First-principles data

According to MACE-MPA-0 (machine-learned potential), In5GaSbAs5 (Cm) (remark: without LO-TO splitting) has a highest phonon wavenumber at q = 0 (without LO–TO splitting) of 217 cm-1.
At the vdW-DF level, C15 MgZn2 (Fd-3m) (remark: without LO-TO splitting) shows a highest phonon wavenumber at q = 0 (without LO–TO splitting) of 240 cm-1.
According to SevenNet-l3i5 (machine-learned potential), Ba2CoTaO6 (P4/mmm) (remark: without LO-TO splitting) has a highest phonon wavenumber at q = 0 (without LO–TO splitting) of 646 cm-1.
According to MACE-MPA-0 (machine-learned potential), Cu5Fe3 (P4mm, No. 99) (remark: without LO-TO splitting) has a highest phonon wavenumber at q = 0 (without LO–TO splitting) of 216 cm-1.